DD-PBE0 on HSE06 geometries run on diamond cubic Si (Fd-3m), Pt on Si's site next to Sn on Si's site, charge +1, spin 1/2, about Cs symmetry finished: net unpaired spin on all platinum atoms combined = 0.17 electrons, net unpaired spin on all silicon atoms combined = 0.82 electrons, net unpaired spin on all tin atoms combined = 0.01 electrons